Simulation summary

PrRhGe3 (I4mm), (110) surface / r2SCAN meta-GGA / surface energy: 1.13 J/m2